Compound  Symmetry  Case  Functional  Remark  Result
GaInO4Zn  P2/m  Sb_{Ga} defect, Ga and Zn ordered in rows, charge +1, spin 1/2, about Cs symmetry, nucleus: In with 6 O at 2.15 to 2.27 Å, 3.78 Å from the atom with the most spin  DD-PBE0 on HSE06 geometries  this charge is never the stable one; the isotropic part lacks core polarization  A_iso(¹¹⁵In) 65.7 MHz; anisotropic ¹¹⁵In hyperfine interaction constant b (A∥ = a + 2b) 2.46 MHz
an extra Ga atom in amorphous SiO2 of ordinary density, built by bond switching  -  charge +1, mean over cells  r²SCAN+rVV10 on r²SCAN geometries  not checked against measurements; the glass is a bond-switching model  activation barrier for moving 10 Å from the ground-state site 0.64 eV
4H-SiC  P63mc  interstitial C, 4H polytype, charge 0, Cs symmetry, atom: the defect's C, with 1 C and 2 Si as neighbours  r²SCAN  the ground state's spin is unsure  maximum eigenvalue of the atom's 3×3 on-site Hessian block (all other atoms frozen) 51.8 eV/Å²; on-site force constant along the intermediate principal axis (all other atoms fixed) 38.3 eV/Å²; self-force constant along the softest principal axis with the rest of the lattice frozen 4.95 eV/Å²
Σ9 (111)/(-1-15)[1-10] asymmetric tilt grain boundary in CsCl-type RhAl  -  -  RPBE  not checked against measurements  work of separation into two free surfaces 2.60 J/m2
the gas-phase dissociation PH2I → PHI + H  -  -  r²SCAN-D4//ωB97X-D3(BJ)  not checked against measurements  bond dissociation energy at 0 K 3.10 eV
In-Ga-Zn oxide (amorphous, 1:3:6 metal atomic ratio)  -  Ga atom (bonded to 4 O; 3.40 Å from the defect) at interstitial H (charge +1; as a hydroxyl; nearest metals Zn at 2.5 Å, Zn at 2.5 Å, Zn at 2.5 Å, In at 2.6 Å and Zn at 3.1 Å)  r²SCAN  not checked against measurements; a learned potential made the glass; without the cell's charged background, about 0.2 eV higher per unit of positive charge; with the core hole its sign may differ  initial-state chemical shift of the Ga 1s binding energy from its mean in the defect-free film -0.07 eV; initial-state gallium 1s core-electron binding energy minus that of the same atom without the defect 0.04 eV
amorphous Si28B24N54C8H10 cell representing SiBCN with 8 at.% H  -  one CH4 molecule, at the diffusion bottleneck of one model cell, within a ring of 8 silicon, 3 boron and 11 nitrogen atoms, centred 1.61 Å from the nearest atom of the undistorted glass, with a closest contact of 1.89 Å between H and H  r²SCAN on r²SCAN+rVV10 geometries  not checked against measurements; the glass is a bond-switching model; for the intact gas, which may also react with the glass  permeation activation energy E_P (maximum along the most favorable pathway through the glass, measured from the free gas) 2.26 eV
aqueous cleavage of the Si-H bond of Si(OSiH3)3-H (a cluster model of silicon's native oxide) by HF2⁻ with NH4⁺  -  explicit solvation by 3 extra waters, 1 molar etchant in preassociated form, associative channel  PBE0-D3(BJ)/SMD//B3LYP-D4  this method missed its lab check  free energy of the pre-reaction complex with respect to the isolated reactants at 25 °C 32.1 kJ mol⁻¹; free energy of the Si–F bond-forming transition state TS1 relative to the isolated reactants at 25 °C 58.3 kJ mol⁻¹; G_rel of the intermediate (adduct, 25 °C, separated reactants as reference) 42.7 kJ mol⁻¹; Gibbs energy of the second transition state relative to the separated reactants (Si-F forms, Si-H breaks and H transfer, 25 °C) 76.6 kJ/mol; free energy of the product complex with respect to the isolated reactants at 25 °C -64.7 kJ mol⁻¹
MoS2 in the monolayer limit  -  one impact of a neutral 5 eV Cl atom, incident along the normal, aimed at a point 0.1 Å from the highest Mo atom, on a line that passes 1.77 Å from S at the top and 1.80 Å from S at the top, slab at 0 K, depths below the host's highest atom, negative above it  r²SCAN molecular dynamics  one trajectory, not a mean  depth of the impinging particle after 1.3 fs of simulation time -3.28 Å; depth of the impinging particle after 13 fs of simulation time -2.65 Å; depth of the impinging particle after 24.8 fs of simulation time -2.02 Å; depth of the impinging particle after 40.9 fs of simulation time -1.32 Å; depth of the impinging particle after 47.2 fs of simulation time -1.17 Å; depth of the impinging particle after 75.6 fs of simulation time -1.35 Å
amorphous phosphosilicate with a 1:8 phosphorus-to-silicon atom ratio (represented by Si32P4O74)  -  one NH3 molecule, lowest-energy site in one cell, centered 2.26 Å from the nearest atom of the pristine glass, shortest contact N–Si 2.00 Å  PBE0-D3(BJ) on r²SCAN+rVV10 geometries  not checked against measurements; the glass is a bond-switching model  insertion energy (from the gas phase, negative when bound) -0.78 eV
In-Ga-Zn oxide (amorphous, 1:1:4 metal atomic ratio)  -  In atom (bonded to 6 O; 2.72 Å from the defect) at interstitial H (charge -1; as a hydroxyl; nearest metals Ga at 2.5 Å, In at 2.5 Å, In at 2.6 Å, In at 2.7 Å and Zn at 2.8 Å)  r²SCAN  such values missed their lab check, which had only other elements; a learned potential made the glass; it may ionize in a larger cell; metals trap two of the electrons, and in HSE06 such forms are almost never as stable as charge +1; includes a lasting rearrangement of the glass  indium-115 quadrupolar coupling C_Q 163 MHz; electric field gradient asymmetry parameter 0.51
electron-attachment-induced cleavage of vapor-phase TaO2F into neutral TaOF and the atomic oxygen anion  -  -  ωB97M-V//ωB97X-D3(BJ)  not checked against measurements; spin-contaminated  thermochemical threshold E_th(0 K) 5.19 eV
Si(110), with one H on each top Si atom  -  reaction Si-H* + MoO2Cl2 → Si-Cl* + MoHO2Cl, 1.25 nm² cell, gas at 10 Pa  transition-state theory on HSE06-D3(BJ)//r²SCAN+rVV10  r2SCAN+rVV10 missed its lab check on sticking probabilities; with estimated vibrations  log10 k_fwd (k_fwd in s⁻¹, adsorbed reactant) at 250 °C -0.2
GSFE-curve midpoint (u/b = 0.5, b = 1/6[11-2]) on (111) in random fcc Au0.917Pd0.083  -  in the absence of segregation  r²SCAN  not checked against measurements  generalised stacking-fault energy (GSFE) 94.2 mJ/m²
gas-phase dissociation Hf(OMe)3(SMe)⁺ → Hf(OMe)3⁺ + SMe  -  -  ωB97M-V//ωB97X-D3(BJ)  not checked against measurements  energy of dissociation at 0 K 1.82 eV
gas-phase dissociative ionization e⁻ + ZnEt2(OMe2) → ZnEt2⁺ + Me2O + 2 e⁻  -  -  r²SCAN-D4//ωB97X-D3(BJ)  not checked against measurements  thermochemical threshold E_th(0 K) 8.10 eV
amorphous Al2O3 on amorphous InGa3Zn2O8  -  Zn atom (bonded to 3 O at 1.87 to 1.98 Å; 3.3 Å into the amorphous InGa3Zn2O8 from the interface) in a stack  HSE  one small model of the interface  ground-state IAO charge of Zn 1.48 e
Pd2Si  P-62m  isolated 1.12 nm thick (10-10) slab, 14-atomic-layer slab, Pd-terminated on both sides, unrelaxed spacing of 0.34 Å to the subsurface Si layer  PBEsol on rescaled r²SCAN geometries  -  DOS at E_F 0.239 states/(eV atom)
Pca2_1 HfO2(111) ferroelectric capacitor with Rh(111) electrodes under short-circuit boundary conditions  -  6 cation layers, mismatch taken up by straining the fcc Rh, abrupt interfaces, no domain walls, P = 0 taken at cubic fluorite  r²SCAN+rVV10  not checked against measurements  lower principal epitaxial strain of the electrode on the film (tensile positive) 0.0 %; higher principal misfit strain in the electrode fitted to the film (+ tensile, − compressive) 2.7 %
dissociation of adsorbed cyclo[C(C(CH)(CH2))CCHC(CH2)CHCH] into cyclo[C(C(C)(CH2))CCHC(CH2)CHCH]* and H* on Ru(10-15)  -  -  rev-vdW-DF2  not checked against measurements  surface reaction energy ΔE, each adsorbate in its own cell -0.20 eV
NTi  Fm-3m  isolated [110] nanowire with a diameter of 0.49 nm, made, wire stoichiometry Ti3N3, 6 atoms in the 1D unit cell  r²SCAN  magnetic here, unlike the bulk, perhaps spuriously  average change in bond distances from the unrelaxed bulk cut to the optimized geometry -5.4 %; maximum internuclear distance across the wire 3.3 Å
the aqueous cleavage of the In-As bond of In(OH)2(H2O)-AsH2 (a cluster model of InAs) by HF2⁻  -  3 further explicit waters, etchant at 1 mol/L, a path on which the metal first binds the new group  r²SCAN-D4/SMD//B3LYP-D4  this method missed its lab check; includes the metal's uptake of water; the metal may hold too few waters  free energy of the pre-reaction complex with respect to the isolated reactants at 25 °C -26.4 kJ mol⁻¹; free energy of the In–F bond-forming transition state TS1 relative to the isolated reactants at 25 °C -9.6 kJ mol⁻¹; G(first intermediate) − G(separated reactants) at 25 °C (intermediate with the bond intact and a new non-water group on the metal) -27.6 kJ mol⁻¹; TS2 free energy referenced to the free reactants (H-transfer step, T = 25 °C) 45.4 kJ mol⁻¹; Gibbs free energy of the second intermediate (bond intact, new non-water ligand on the metal) relative to the separated reactants at 25 °C 11.1 kJ mol⁻¹; Gibbs energy ΔG of transition state 3 (indium–fluorine bond formation) at 25 °C with respect to the reactants at infinite separation 42.9 kJ mol⁻¹
gaseous Co(CH2CHCH2)(CO)3  -  -  PBE0-D3(BJ)  -  dipole moment μ 2.04 D; E_HOMO -6.68 eV; computed E_LUMO − E_HOMO 5.76 eV; zero-point energy, E_ZPE 255.3 kJ mol⁻¹; absolute entropy at 298 K and standard pressure 425 J/(mol K)
NiOCl⁻(g) → NiO⁻(g) + Cl(g)  -  -  ωB97M-V//ωB97X-D3(BJ)  not checked against measurements; a ground state's spin is unsure  energy of dissociation at 0 K 5.54 eV